Calculated properties

Calculations on an isolated system of one neutral iodine atom and one neutral cesium atom (lowest electronic state found) with scalar-relativistic r2SCAN yield an energy of the highest occupied orbital at an internuclear distance of 0.8 Å of -3.91 eV, an energy of the highest occupied orbital at an internuclear distance of 0.9 Å of -3.29 eV, an energy of the highest occupied orbital at an internuclear distance of 1 Å of -3.05 eV, an energy of the highest occupied orbital at an internuclear distance of 1.1 Å of -2.33 eV, an energy of the highest occupied orbital at an internuclear distance of 1.2 Å of -2.29 eV and an energy of the highest occupied orbital at an internuclear distance of 1.3 Å of -2.07 eV.

Calculations on an isolated system of one neutral cadmium atom and one neutral indium atom (lowest electronic state found) with scalar-relativistic r2SCAN yield an energy of the highest occupied orbital at an internuclear distance of 2.4 Å of -3.63 eV, an energy of the highest occupied orbital at an internuclear distance of 2.6 Å of -3.49 eV and an energy of the highest occupied orbital at an internuclear distance of 2.8 Å of -3.37 eV.

Calculations on an isolated system of one neutral lithium atom and one neutral mercury atom (lowest electronic state found) with scalar-relativistic r2SCAN yield an energy of the highest occupied orbital at an internuclear distance of 0.125 Å of -5.30 eV, an energy of the highest occupied orbital at an internuclear distance of 0.15 Å of -5.25 eV, an energy of the highest occupied orbital at an internuclear distance of 0.2 Å of -5.20 eV, an energy of the highest occupied orbital at an internuclear distance of 0.25 Å of -5.15 eV, an energy of the highest occupied orbital at an internuclear distance of 0.3 Å of -5.05 eV and an energy of the highest occupied orbital at an internuclear distance of 0.35 Å of -4.54 eV.

Calculations on an isolated system of one neutral boron atom and one neutral molybdenum atom (lowest electronic state found) with scalar-relativistic r2SCAN yield an energy of the highest occupied orbital at an internuclear distance of 0.4 Å of -3.80 eV, an energy of the highest occupied orbital at an internuclear distance of 0.45 Å of -3.41 eV, an energy of the highest occupied orbital at an internuclear distance of 0.5 Å of -3.12 eV, an energy of the highest occupied orbital at an internuclear distance of 0.6 Å of -2.76 eV, an energy of the highest occupied orbital at an internuclear distance of 0.7 Å of -2.60 eV and an energy of the highest occupied orbital at an internuclear distance of 0.8 Å of -2.56 eV.

Calculations on an isolated pair of neutral Ar and Sb atoms (lowest electronic state found) with scalar-relativistic r2SCAN yield an energy of the highest occupied orbital at an internuclear distance of 0.25 Å of -2.07 eV, an energy of the highest occupied orbital at an internuclear distance of 0.3 Å of -2.30 eV, an energy of the highest occupied orbital at an internuclear distance of 0.35 Å of -2.53 eV, an energy of the highest occupied orbital at an internuclear distance of 0.4 Å of -2.32 eV, an energy of the highest occupied orbital at an internuclear distance of 0.45 Å of -2.14 eV and an energy of the highest occupied orbital at an internuclear distance of 0.5 Å of -3.15 eV.

With scalar-relativistic r2SCAN, we obtain for an isolated pair of neutral Pd and Os atoms (lowest electronic state found) an energy of the highest occupied orbital at an internuclear distance of 0.9 Å of -4.65 eV, an energy of the highest occupied orbital at an internuclear distance of 1 Å of -4.51 eV, an energy of the highest occupied orbital at an internuclear distance of 1.1 Å of -4.48 eV, an energy of the highest occupied orbital at an internuclear distance of 1.2 Å of -4.20 eV, an energy of the highest occupied orbital at an internuclear distance of 1.3 Å of -4.25 eV and an energy of the highest occupied orbital at an internuclear distance of 1.4 Å of -3.78 eV.

With scalar-relativistic r2SCAN, we obtain for an isolated system of one neutral sodium atom and one neutral technetium atom (lowest electronic state found) an energy of the highest occupied orbital at an internuclear distance of 1.8 Å of -3.93 eV, an energy of the highest occupied orbital at an internuclear distance of 2 Å of -3.75 eV, an energy of the highest occupied orbital at an internuclear distance of 2.2 Å of -3.41 eV and an energy of the highest occupied orbital at an internuclear distance of 2.4 Å of -3.12 eV.

Calculations on an isolated system of one neutral krypton atom and one neutral molybdenum atom (lowest electronic state found) with scalar-relativistic r2SCAN yield an energy of the highest occupied orbital at an internuclear distance of 0.7 Å of -4.68 eV, an energy of the highest occupied orbital at an internuclear distance of 0.8 Å of -4.40 eV, an energy of the highest occupied orbital at an internuclear distance of 0.9 Å of -4.38 eV, an energy of the highest occupied orbital at an internuclear distance of 1 Å of -4.58 eV, an energy of the highest occupied orbital at an internuclear distance of 1.1 Å of -4.08 eV and an energy of the highest occupied orbital at an internuclear distance of 1.2 Å of -4.46 eV.

With scalar-relativistic r2SCAN, we obtain for an isolated system of one neutral yttrium atom and one neutral hafnium atom (lowest electronic state found) an energy of the highest occupied orbital at an internuclear distance of 0.8 Å of -4.52 eV, an energy of the highest occupied orbital at an internuclear distance of 0.9 Å of -4.77 eV, an energy of the highest occupied orbital at an internuclear distance of 1 Å of -4.24 eV, an energy of the highest occupied orbital at an internuclear distance of 1.1 Å of -4.00 eV, an energy of the highest occupied orbital at an internuclear distance of 1.2 Å of -4.09 eV and an energy of the highest occupied orbital at an internuclear distance of 1.3 Å of -3.27 eV.

With scalar-relativistic r2SCAN, we obtain for an isolated system of one neutral chromium atom and one neutral bismuth atom (lowest electronic state found) an energy of the highest occupied orbital at an internuclear distance of 0.3 Å of -2.41 eV, an energy of the highest occupied orbital at an internuclear distance of 0.35 Å of -2.46 eV, an energy of the highest occupied orbital at an internuclear distance of 0.4 Å of -3.01 eV, an energy of the highest occupied orbital at an internuclear distance of 0.45 Å of -3.79 eV, an energy of the highest occupied orbital at an internuclear distance of 0.5 Å of -4.93 eV and an energy of the highest occupied orbital at an internuclear distance of 0.6 Å of -4.33 eV.

Calculations on an isolated pair of neutral Be and Ge atoms (lowest electronic state found) with scalar-relativistic r2SCAN yield an energy of the highest occupied orbital at an internuclear distance of 1.4 Å of -4.76 eV, an energy of the highest occupied orbital at an internuclear distance of 1.5 Å of -5.19 eV, an energy of the highest occupied orbital at an internuclear distance of 1.6 Å of -5.34 eV, an energy of the highest occupied orbital at an internuclear distance of 1.8 Å of -5.45 eV and an energy of the highest occupied orbital at an internuclear distance of 2 Å of -5.18 eV.

Calculations on an isolated system of one neutral cobalt atom and one neutral osmium atom (lowest electronic state found) with scalar-relativistic r2SCAN yield an energy of the highest occupied orbital at an internuclear distance of 0.35 Å of -6.01 eV, an energy of the highest occupied orbital at an internuclear distance of 0.4 Å of -4.40 eV, an energy of the highest occupied orbital at an internuclear distance of 0.45 Å of -4.90 eV, an energy of the highest occupied orbital at an internuclear distance of 0.5 Å of -4.73 eV, an energy of the highest occupied orbital at an internuclear distance of 0.6 Å of -4.47 eV and an energy of the highest occupied orbital at an internuclear distance of 0.7 Å of -4.99 eV.